First-principles data

- Ag (space group Im-3m): GGA-PBEsol mean density of states in a window of roughly ±0.4 eV centred on EF 0.274 states/eV per atom, stiffness matrix element C11 108.1 GPa, stiffness matrix element C12 118.9 GPa, stiffness matrix element C44 68.19 GPa
- Ga3 Mg2 Ni1, slab model of the (010) surface, ~8 Å thick, indexed on the ordered crystal's axes, outermost Mg replaced by Cd: LDA (remark: doubtful) mean density of states in a window of roughly ±0.2 eV centred on EF 0.394 states/eV per atom
- Al6 Cu6 Ti1 (space group C2/m), point defect V_{Cu}⁰ (site 1 of 2), 26 atoms per supercell: LDA mean density of states in a window of roughly ±0.4 eV centred on EF 0.351 states/eV per atom
- Ge2SnSiO8 (space group P-1): rigid-ion Morse (force field) cell volume per atom 9.7 Å³/atom
- LiNbO3-type ZnTiO₃, point defect Pb_{Ti}, 1 out of 8: LDA (remark: doubtful: it includes the strain energy of another functional's geometry) ΔE_sub 7.24 eV
- Hg3 Te4 Zn1 (space group I-42m), (100)-oriented surface, 12.8 Å thick: r²SCAN mean nearest-neighbour (NN) spacing 2.799 angstrom, height difference between the highest and lowest nuclei in the film 13.28 angstrom, closest atom–atom distance 2.647 angstrom
- Cu3 Sn1, slab model of the (001) surface, ≈10 Å thick, Sn → Al substitution at the outermost Sn sites: HSE06 work function Φ 4.48 eV
- Al3 Zn1 (space group P4/mmm), (110)-oriented surface, 4.0 Å thick: rMS-RPBEl work function Φ 4.26 eV
- Au3 Ba1 Si1 (space group I4mm): r²SCAN+SOC mean density of states in a window of roughly ±0.2 eV centred on EF 0.398 states/eV per atom
- Ga3 In1 La2 Ni4 (space group P-4m2), point defect La_{Ga}⁰ (4-fold site), 30 atoms per supercell, pure elements as reference: optPBE-vdW (remark: doubtful: it includes the strain energy of another functional's geometry) formation energy 1.26 eV
- CuAlTe2 (space group I-42d), Ag substituting for Cu, 1 in 8: HSE06 (remark: doubtful: it includes the strain energy of another functional's geometry) ΔE_sub 0.16 eV
- PdAuCuSn2, (11-20) film, about 9 Å thick (on the ordered crystal's own axes), with Bi for the outermost Sn: BEEF-vdW work function Φ 4.49 eV
- C1 Nb2 (space group P-3m1), point defect Bi_{Nb}, 1 out of 18: HSE06 (remark: doubtful: it includes the strain energy of another functional's geometry) ΔE_sub 4.41 eV
- Mo1 S2 Ta1 Te2 (space group Pm), point defect Hᵢ⁰, 24 atoms per supercell: HSE06 (remark: doubtful: the average over energy may be far from the value at the Fermi level itself, and can even change the other way) mean density of states in a window of roughly ±0.4 eV centred on EF 0.357 states/eV per atom
- stannite Cu₂ZnGeS₄, point defect Bi_{Cu}, 1 out of 10: HSE06 calculated width of the largest electronic gap close to EF 1.206 eV, calculated ε(lowest unoccupied) − ε(highest occupied) 0.000 eV [observed: undoped Cu2ZnGeS4 (stannite, I-42m): band gap = 2.25 eV (300 K, direct)]
- Pb2 Pt1 (space group I4/mcm): r²SCAN+SOC mean density of states in a window of roughly ±0.2 eV centred on EF 0.523 states/eV per atom
- Ag1 Ca1 Ge2 (space group P2₁/m), (010)-oriented surface, 6.4 Å thick: r²SCAN surface energy per unit area 0.74 J m⁻²
- TlSe-type InGaTe₂ (space group I4/mcm), point defect Cu_{Ga}, 1 out of 8: GGA-PBEsol calculated ε(lowest unoccupied) − ε(highest occupied) 0.000 eV
- Co1 Fe1 Ni3 Pt3 (space group C2/m): GGA-PBEsol Poisson's ratio from the Hill-averaged bulk and shear moduli 0.299, longitudinal wave velocity of the polycrystalline aggregate 5.189 km s⁻¹, polycrystalline shear wave velocity 2.777 km s⁻¹, Debye temperature from elastic constants 398.0 K
- inverse perovskite Sr₃GeO (space group Pnma), point defect Sn_{Ge}, 1 out of 8: r²SCAN lattice parameter a 7.165 angstrom, unit-cell edge length b 10.13 angstrom, unit-cell edge length c 7.159 angstrom, mean distance between the dopant and its 8 nearest neighbours 3.471 angstrom, ΔV_atom/V_atom 0.747 %
- C3 Ta2 Zr1 (space group C2/c), (010)-oriented surface, 4.8 Å thick: GGA-PBEsol surface energy per unit area 3.49 J m⁻²
- Ni3 Se4 Te2 (space group C2/m): r²SCAN mean density of states in a window of roughly ±0.2 eV centred on EF 0.548 states/eV per atom
- B2 RhGa, (110)-oriented surface, 6.4 Å thick: GGA-PBEsol surface energy per unit area 1.53 J m⁻²
- WAlO4 (space group Pmmm): MGGAC mean density of states in a window of roughly ±0.4 eV centred on EF 0.189 states/eV per atom
- cubic Ti₂C: r²SCAN+SOC mean density of states in a window of roughly ±0.4 eV centred on EF 0.489 states/eV per atom
- Al3 Nb2 Zn1 (space group P6₃/mmc): optB88-vdW mean density of states in a window of roughly ±0.4 eV centred on EF 0.378 states/eV per atom
- Ag1 Bi1 F4 (space group P4/mmm): r²SCAN (remark: doubtful) harmonic mean of the directional hole effective masses 5.492 m_0
- Br1 Cu1 H6 N2 (space group C2/c), point defect Zn_{Cu}, 1 out of 4: PBEsol+D3(BJ) (remark: doubtful: it includes the strain energy of another functional's geometry) ΔE_sub 1.16 eV
- Cu1 F1 S1 Sr1 (space group P4/nmm), (100)-oriented surface, 5.8 Å thick: HSE06 EA 2.10 eV
- Se1 Te1 Y2 (space group P4mm), (110)-oriented surface, 8.7 Å thick: vdW-DF3-opt1 mean density of states in a window of roughly ±0.2 eV centred on EF 0.479 states/eV per atom
- Au8 Ga2 Sb1 (space group C2/m), (110)-oriented surface, 7.5 Å thick: GGA-PBEsol (remark: doubtful) mean density of states in a window of roughly ±0.2 eV centred on EF 0.272 states/eV per atom
- Li2NbO3 (space group C2/m), In substituting for Nb, 1 in 6: SCAN+rVV10 (remark: doubtful: it includes the strain energy of another functional's geometry) ΔE_sub 2.84 eV